Computed values

* single W adatom on Ta(110) with Ag in a quarter of its top layer: r2SCAN+rVV10 (remark: this method missed its lab check on metal adatoms; the added element's arrangement is assumed) adsorption energy from the free atom (negative if bound) -5.795 eV
* CH2NH adsorbed on the ZrAl3(110) surface, D0₂₃ structure, Al-terminated: RPBE//rev-vdW-DF2 (remark: the same calculation in rev-vdW-DF2 missed its lab check) adsorption energy (negative if bound) -1.08 eV, formation energy (against CH4(g), NH3(g) and H2(g)) 1.38 eV
* CuAu-I GaAlAs2, barium-on-aluminum substitution, atomically ordered alloy: DD-RSH-CAM distance from the Ba atom to its nearest neighbour, As (charge +1) 2.88 Å, displacement of the Ba atom from the lattice site (charge +1) 1.10 Å, distance from the Ba atom to its nearest neighbour, As (charge 0) 2.93 Å, displacement of the Ba atom from the lattice site (charge 0) 0.92 Å, distance from the Ba atom to its nearest neighbour, As (charge -1) 2.99 Å, displacement of the Ba atom from the lattice site (charge -1) 0.80 Å
* gas-phase ion-pair formation e⁻ + P(OEt)3 → P(OEt)2⁺ + OEt⁻ + e⁻: CCSD(T)//ωB97X-D3(BJ) (remark: not checked against measurements) thermochemical threshold energy at 0 K 8.58 eV
* a single Pd adatom at a B step (with a triangular microfacet) of Ag(111): transition-state theory on r2SCAN+rVV10 (remark: this method missed its lab check on barriers; the prefactor is assumed, and may be tenfold off; only a scale, as the barrier is under 3 kT) rate per path of descending the step by exchange (25 °C) 4e+11 s⁻¹, rate per path of descending the step by exchange (100 °C) 5.5e+11 s⁻¹, rate per path of descending the step by exchange (250 °C) 7.8e+11 s⁻¹, rate per path of descending the step by exchange (400 °C) 9.5e+11 s⁻¹
* non-crystalline In-Zn oxide of metal composition In:Zn = 1:2, O atom (bonded to 1 In and 3 Zn at 1.96 to 2.23 Å) (the lower in coupling of 2 such), melt-quench model no. 4, without defects: HSE06 on r2SCAN geometries (remark: such values missed their lab check; a learned potential made the glass; the sign means little, as η is near 1) quadrupole coupling C_Q of ¹⁷O 2.33 MHz
* OH* on Rh(111) with C5H5 preadsorbed at 1.9 nm⁻², cell cross-section 1.57 nm^2: optB88-vdW//rev-vdW-DF2 (remark: the same calculation in rev-vdW-DF2 missed its lab check on clean surfaces; the clean surface's cell may differ in width) change in adsorption energy from the clean surface (positive if weaker) -0.02 eV
* RuTi intermetallic (space group Pm-3m), Cl bound to the Ti vacancy, Cl coordinated by 8 Ru and 5 Ti, vacancy formation energy included, Cl from HCl releasing H2, removed Ti referenced to elemental Ti: RPBE on rescaled r2SCAN geometries (remark: not checked against measurements) solution energy (without zero-point energy) 5.62 eV, solution energy (with zero-point energy from r2SCAN) 5.61 eV
* amorphous Al2O3 with a surface OH concentration of 7.2 per nm², reaction O-H* + SiH3(NiPr2) → O-SiH3* + HNiPr2 (first ligand exchange), periodic surface cell, 1.11 nm²: HSE06-D3(BJ)//r2SCAN+rVV10 (remark: not checked against measurements; one patch of a glass that a learned potential made) adsorption energy before reaction (negative if bound) -0.98 eV, reaction energy (from the separated reactants to the separated products) -0.79 eV, reaction energy (from the separated reactants to the separated products, at the best site found) -1.04 eV, reaction energy (from the separated reactants to the adsorbed products, before desorption) -1.23 eV, desorption energy of the gaseous product 0.44 eV
* gaseous Bi2F10 in the saturated vapor over solid BiF5, chain structure, space group I4/m, 1 formula unit per primitive cell: r2SCAN+rVV10//rev-vdW-DF2 (remark: the same calculation in rev-vdW-DF2 missed its lab check on differences between like compounds; melting and decomposition are ignored; the crystal's bond lengths may be wrong, to judge by measurements) mole fraction (at the temperature where the vapor pressure is 1 Torr) 0.85
* non-crystalline In-Zn oxide of metal composition In:Zn = 5:1, O atom (neighbours Zn at 1.88 Å (which has 4 O), In at 2.02 Å (5 O), In at 2.08 Å (6 O); 3.49 Å from the defect) at an O vacancy (charge +2; the missing O was bonded to 4 In; nearest metals In at 2.3 Å, In at 2.7 Å, In at 2.7 Å, In at 2.9 Å and In at 3.5 Å): LAK ΔSCF on r2SCAN geometries (remark: not checked against measurements; a learned potential made the glass; includes a lasting rearrangement of the glass; without the cell's charged background, about 0.2 eV higher per unit of positive charge) core-level O 1s binding-energy shift (relative to its element's mean in the defect-free film) -0.06 eV
* cubic zinc telluride, bismuth-on-zinc substitution, at the chemical-potential limit giving the lowest formation energy, Δμ(Bi) = 0 eV, Δμ(Zn) = -0.62 eV (elemental references): r2SCAN+rVV10 with HSE06 band edges (remark: not checked against measurements) formation energy with Fermi level at valence band top (charge +1) 0.52 eV, formation energy with Fermi level at valence band top (charge 0) 2.02 eV, formation energy with Fermi level at valence band top (charge -1) 3.87 eV, formation energy with Fermi level at valence band top (charge -2) 6.27 eV, formation energy with Fermi level at valence band top (charge -3) 8.62 eV, formation energy with Fermi level in mid gap 1.68 eV
* Ti2AlN (space group P63/mmc), Pd migration by the interstitial mechanism: optB86b-vdW on r2SCAN geometries (remark: not checked against measurements) migration barrier (within the (001) plane) 0.36 eV, upper bound on the migration barrier (in all three dimensions) 9.08 eV, solution energy at the highest saddle (against bulk Pd) 1.11 eV
* wurtzite BeO (space group P63mc), interstitial H, net spin 0 μB at charge +1 and 1 μB at charge 0, in a metastable form at charge 0: HSE06 (remark: one charge is never the lowest (negative U); such barriers missed their lab check, and real ones can be far lower) classical capture barrier from the configuration-coordinate curves (hole capture at charge 0) 1.44 eV
* monoclinic HfO2 (space group P21/c), Pd on Hf's site, charge -1, spin 1/2, about C1 symmetry, nucleus: O with 3 Hf at 2.14 to 2.25 Å and 1 Pd at 2.16 Å, 2.16 Å from the atom with the most spin: r2SCAN on HSE06 geometries (remark: in a test radical the isotropic part was over 25% off the all-electron value) isotropic ¹⁷O hyperfine coupling a -11.5 MHz, axial ¹⁷O hyperfine coupling b (A∥ = a + 2b) -3.13 MHz
* otherwise H-covered Si(110), reaction SnH3* + H* → SnH2* + H2(g) (elimination from an adsorbed fragment; the group's H leaves with the other site's H) at two bonded surface atoms (Si-SnH3 and Si-H), 1.25 nm² cell: HSE06-D3(BJ)//r2SCAN+rVV10 (remark: not checked against measurements; the path's product lies well above the lowest) reverse barrier (from the adsorbed products) 0.06 eV
* α-cristobalite SiO2(101) with 4.9 single silanols per nm², etch step (*CH2)SiF3 + HCl(g) → *CH3 + SiClF3(g) (HCl breaking the last Si-C back bond), 1.63 nm² cell: transition-state theory on RPBE//r2SCAN+rVV10 (remark: r2SCAN+rVV10 missed its lab check on barriers) log10 of the rate of crossing the barrier in s⁻¹ (from the gas at 1 Torr, per free site, 25 °C) -33.3, log10 of the rate of crossing the barrier in s⁻¹ (from the gas at 1 Torr, per free site, 250 °C) -18.1, log10 of the rate of crossing the barrier in s⁻¹ (from the gas at 1 Torr, per free site, 600 °C) -10.0, log10 of the rate constant of crossing the barrier in s⁻¹ (from the adsorbed state, 25 °C) -25.6
* TS2 for aqueous cleavage of the Ge-Ge bond of Ge(GeH3)(OH)2-GeH3 (germanium cluster model) by OH⁻, 4 further explicit waters, etchant at 1 mol/L, associative path; at this point: Ge-Ge breaks: B3LYP-D4/C-PCM Ge-Ge distance (bond to the leaving group) 3.336 Å, magnitude of the imaginary frequency 60 cm-1
* tantalum nitride (Ta5N6) (space group P6_3/mcm), silver diffusing interstitially: r2SCAN Bader charge of Ag (in the lowest state) 0.58 e, magnetic moment of Ag (in the lowest state) 0 μB, relaxation volume (in the lowest state) 11.2 Å³, shortest Ag-N distance (in the lowest state) 2.28 Å
* germanium (Ge) (space group Fd-3m), Te substituting for Ge at the 30° Shockley partial, Burgers vector 1/6⟨112⟩, line along ⟨110⟩, glide plane (111), core structure: glide set, with its core atoms paired along the line, one defect per 16.1 Å of line: dielectric-dependent r2SCAN hybrid on r2SCAN geometries (remark: the same calculation in r2SCAN missed its lab check in Si; an electronic state is unsure) binding energy to the dislocation (positive if they attract, Fermi level at mid-gap, charge 0 at the core and +2 in the bulk) 0.75 eV
* amorphous In-Ga-Zn-O (In:Ga:Zn = 2:3:1), Ga atom (neighbours O at 1.88, 1.91, 1.98 and 2.06 Å; H at 1.70 Å; nearest metal Ga at 3.25 Å; 1.7 Å from the defect) at interstitial H (charge -1; as H on metal; nearest metals Ga at 1.7 Å, In at 2.2 Å, Ga at 2.8 Å, Zn at 2.9 Å and In at 3.0 Å): r2SCAN ΔSCF (remark: not checked against measurements; a learned potential made the glass; usually not the lowest form at this charge; includes a lasting rearrangement of the glass; without the cell's charged background, about 0.2 eV higher per unit of positive charge) core-level Ga 2p binding-energy shift (relative to its element's mean in the defect-free film) -0.16 eV
* La,P co-doped antipolar orthorhombic Pbca Hf0.5Zr0.5O2 with 9.38% La and 9.38% P on the cation sites, zero stress, one Hf13Zr13La3P3O64 special quasirandom structure (SQS): PBEsol (remark: not checked against measurements) shortest edge of the pseudocubic cell 5.097 Å, middle edge of the pseudocubic cell 5.115 Å, longest edge of the pseudocubic cell 5.309 Å
* adsorbed molybdenum cluster of 3 atoms on clean α-MoO3(010), lowest total energy among the structures sampled, no cluster-surface reaction: r2SCAN+rVV10 (remark: this method missed its lab check; an atom lies within the surface; includes a change of depth between the clusters) energy to detach one atom as an isolated adatom 0.08 eV
* cubic zinc-blende ZnO with Al substituted on 12.5% of the cation sites and 6.25% of the cation sites left vacant for charge compensation, zero stress, one Zn39Al6O48 special quasirandom structure (SQS): r2SCAN+rVV10 volume per cation site 22.89 Å³